DFT results

Sc-substituted wurtzite GaN (20.8% cation-site substitution), fully relaxed, single Ga38Sc10N48 SQS, single domain by HSE06 (remark: the same calculation in r2SCAN+rVV10 missed its lab check) → piezoelectric coefficient d33 6.4 pm/V, piezoelectric coefficient d31 -2.7 pm/V, piezoelectric coefficient d15 -3.2 pm/V, d33,f (clamped film, along c) 4.30 pm/V
InGaZnO4 in a low-density amorphous state at 5.53 g/cm³, In atom (bonded to 4 O; 3.34 Å from the defect) at interstitial H (charge -1; as a hydroxyl; nearest metals Zn at 2.4 Å, Zn at 2.5 Å, Zn at 2.7 Å, In at 3.2 Å and Ga at 3.3 Å) by r2SCAN (remark: not checked against measurements; a learned potential made the glass; it may ionize in a larger cell; metals trap two of the electrons, and in HSE06 such forms are almost never as stable as charge +1; includes a lasting rearrangement of the glass; without the cell's charged background, about 0.2 eV higher per unit of positive charge; with the core hole its sign may differ) → initial-state In 1s binding energy relative to the average for indium in the defect-free film 0.29 eV, initial-state In 1s core-level binding energy shift relative to the same atom in the defect-free structure 0.09 eV
Br/Si(111) at a coverage of one Br on every top-layer Si atom, etch step (*Si)3SiBr + H2O(g) → (*Si)2SiBr(OH) + *SiH (H2O breaking the Si-Si back bond), in-plane cell area of 1.15 nm² by HSE06-D3(BJ)//r²SCAN+rVV10 (remark: r2SCAN+rVV10 missed its lab check on barriers; a higher saddle may lie on the way) → ΔE‡ relative to the adsorbed reactants 2.83 eV, barrier height relative to the separated reactants 2.76 eV, reverse activation barrier 1.91 eV, effective activation energy Ea,eff (greatest rise from any state to any later state) 2.83 eV
AlClF* → AlF* + Cl* on Al/Ni-terminated NiAl(110) by harmonic transition-state theory on rev-vdW-DF2 (remark: this method missed its lab check on barriers; the saddle has no imaginary mode on a rigid slab) → log10 k_fwd (s⁻¹) at 200 °C 6.4, log10 k_fwd (s⁻¹) at 300 °C 7.5, log10 k_fwd (s⁻¹) at 400 °C 8.3, log10 of the reverse rate constant in s⁻¹ at 300 °C, per site at unit coverages 12.0
gas-phase reaction NiCp(NO) → NiCp + NO by PBE0-D3(BJ) (remark: not checked against measurements) → 298 K enthalpy of reaction 272.9 kJ/mol, reaction entropy at 298 K and 1 bar 190 J/(mol K)
acid attack by aqueous H3O⁺ on the silicon nitride model cluster SiF3-NHSiH3 with hydrolysis of its Si–N bond, 3 additional explicit H₂O, etchant at 1 mol L⁻¹, associative reaction path by PBE0-D3(BJ)/SMD//B3LYP-D4 (remark: this method missed its lab check; the change with temperature is unreliable; probably too high, as the hydronium must stay beside the bond; ωB97M-V's Si-N barriers are far below those from measured etch rates) → lg(k/s⁻¹) per bond from Eyring theory at 80 °C and c(etchant) = 1 mol/L 3.1, lg(k/s⁻¹) per bond from Eyring theory at 160 °C and c(etchant) = 1 mol/L 3.0
isolated N⁰–Sc⁰ atom pair, lowest-lying state found, unrestricted orbitals by scalar-relativistic r²SCAN → mean-square total spin ⟨S²⟩ at a distance of 0.35 Å 1.00, mean-square total spin ⟨S²⟩ at a distance of 0.4 Å 1.00, mean-square total spin ⟨S²⟩ at a distance of 0.45 Å 1.00, mean-square total spin ⟨S²⟩ at a distance of 0.6 Å 2.00, mean-square total spin ⟨S²⟩ at a distance of 0.7 Å 2.00, mean-square total spin ⟨S²⟩ at a distance of 0.8 Å 0.75
the gas-phase dissociative electron attachment e⁻ + Rh(dmae) → Rh + dmae⁻, dmae: 2-dimethylaminoethoxo by ωB97M-V//ωB97X-D3(BJ) (remark: not checked against measurements; a ground state's spin is unsure; spin-contaminated; an atom's spin-orbit lowering may be too small) → thermochemical threshold Eth(0 K) 1.67 eV
rutile TiO2, (100) film strained 50% of the way to the lattice of RuO2, space group Pnn2 by r²SCAN+rVV10 (remark: not checked against measurements) → strain energy E_strain relative to the zero-stress cell 25.6 meV per formula unit, average in-plane stress (tensile positive) 4.1 GPa, in-plane lattice-mismatch strain via basal parameter a (negative if compressive) -1.29 %, εin-plane imposed through lattice constant c (tensile strain positive) 2.63 %
amorphous indium gallium zinc oxide with an atomic ratio of In:Ga:Zn = 1:3:2, O atom (bonded to 3 Ga; 3.68 Å from the defect) at an O vacancy holding one H (charge -1; as H on metal; the missing O was bonded to 2 Ga and 1 Zn; nearest metals Zn at 1.2 Å, Ga at 1.8 Å, Ga at 2.2 Å, Zn at 3.1 Å and Zn at 3.6 Å) by r2SCAN (remark: such values missed their lab check; a learned potential made the glass; metals trap two of the electrons, and in HSE06 such forms are almost never as stable as charge +1; includes a lasting rearrangement of the glass) → ¹⁷O NMR quadrupolar coupling parameter C_Q 5.24 MHz, electric field gradient asymmetry parameter 0.27
Mo adatom overlayer on Si-terminated MoSi2(112) (tetragonal phase), A = 1.24 nm² by RPBE//rev-vdW-DF2 (remark: not checked against measurements) → mean formation energy per adsorbate at 0.8 per nm², against Mo(s) 0.48 eV, mean formation energy per adsorbate at 3.2 per nm², against Mo(s) 0.41 eV, mean formation energy per adsorbate at 4.8 per nm², against Mo(s) 0.38 eV, mean formation energy per adsorbate at 6.5 per nm², against Mo(s) 0.44 eV, mean formation energy per adsorbate at 17.7 per nm², against Mo(s) 0.52 eV, mean formation energy per adsorbate at 19.4 per nm², against Mo(s) 0.54 eV
2H-WSe2, interstitial hydrogen atom neighboring a nitrogen-for-selenium substitution, 2H polytype, at the measured lattice, charge 0, C3v symmetry, local vibrational mode: the 3rd highest of 5 by r2SCAN → Δω_harm (H→D at the defect) -18.8 cm⁻¹, harmonic H/D frequency ratio with the defect's H replaced by D 1.033, harmonic ¹⁴N → ¹⁵N isotope shift for the defect N atom -17.7 cm⁻¹
uncovered (110) face of tungsten, Mo atom (in Cl4Mo; bonded to 4 Cl, and to 2 W of the surface) of the adsorbed product of the step MoCl5 → MoCl4* + Cl*, adsorbed at an areal density of 0.88/nm² by RPBE ΔSCF on r²SCAN+rVV10 geometries (remark: not checked against measurements; the product may have lower forms; less sure for a transition metal in a compound) → vacuum-referenced Mo 3d5/2 binding-energy shift from Mo bonded to 6 C in gas-phase molybdenum hexacarbonyl (using the adsorbate-free surface's work function) -2.25 eV
GaN(10-10) clean surface, reaction Hf(NMe2)4 → Hf(NMe2)3* + NMe2* (dissociative adsorption), surface supercell of 0.99 nm² by RPBE//r²SCAN+rVV10 (remark: r2SCAN+rVV10 missed its lab check on barriers; a higher saddle may lie on the way; crowded by its periodic images; other bonds change too) → forward reaction barrier from the adsorbed state 0.88 eV, transition state energy with respect to the isolated reactants -0.49 eV, barrier for the reverse reaction 0.29 eV
gaseous VCl3(OiPr) by PBE0-D3(BJ) → permanent electric dipole moment 3.64 D, orbital energy of the HOMO -7.52 eV, calculated HOMO/LUMO gap, ΔEH-L 3.64 eV, ZPE 269.2 kJ/mol, standard-state entropy at 298 K 460 J/(mol K), harmonic wavenumber of the strongest infrared band 996 cm⁻¹
gaseous Zn(SH), name: (sulfanyl)zinc by ωB97X-D3(BJ) → interatomic distance d(Zn-S) 2.233 Å